DFT results

Crystal	Space group	System	Theory	Hole mass (harmonic mean over directions) [m_e]
TaNbV2O10	Pm, No. 6	(100)-plane biaxial strain: +1%	WC	4.000